First-principles data

Compound  Symmetry  System  Functional  Remark  Result
ZnGaInO<sub>4</sub>  P2/m  Zn vacancy complexed with an O vacancy, ordered cation arrangement, at the O site with 2 Ga and 2 Zn nearest neighbours, mean distance 1.99 Å, net magnetization 0 μB in charge state +2 and 1 μB in charge state +1, metastable structure in charge state +2  HISS  may be a broken-symmetry spin state; one charge is never the lowest (negative U); such values missed their lab check  structural relaxation energy of the q = +2 state from the atomic positions of the q = +1 state 1.43 eV; structural relaxation energy of the q = +1 state from the atomic positions of the q = +2 state 1.34 eV
ordered Hf<sub>0.5</sub>Zr<sub>0.5</sub>O<sub>2</sub>  Pc  Ga at the Hf position, spin state with total moment 0 μB for defect charge -1 and 1 μB for defect charge -2  HSE06  one charge is never the lowest (negative U); from an extrapolated curve; such values missed their lab check  structural relaxation energy of the q = -2 state from the atomic positions of the q = -1 state 1.13 eV; Huang–Rhys factor S for relaxation in charge state -2 from the geometry of charge state -1 33